Calculated properties

Compound & Case & Theory & Remark & Energy relative to the bulk monoclinic (P21/c) phase and free HF and H2O at 0 K [meV per cation] & Energy above the lowest structure found for this film [meV per cation] & Magnitude of the difference between its faces' vacuum levels [eV] & Change in ionisation energy from the bare film (from the bulk band edge, mean of both faces) [eV] \\
\hline
free-standing (101) slab of tetragonal (P42/nmc) HfO2 with 8 cation layers & indexed on a 3.6 × 3.6 × 5.2 Å cell, with 4 × (O replaced by 2 F) on each face per 45 Å² cell & r2SCAN+rVV10 & not checked against measurements; it may have no barrier to the lower form; only metastable & -42.8 & 49 & 0.04 & 2.34 \\